Within HSE06, monoclinic ordered In<sub>0.5</sub>GaAl<sub>0.5</sub>NP (#6) is found to have a Ga<sub>3</sub>AlN<sub>2</sub>P<sub>2</sub>–In<sub>3</sub>AlN<sub>2</sub>P<sub>2</sub> mixing energy (Amm2 endmembers as reference) of 15.72 meV atom⁻¹.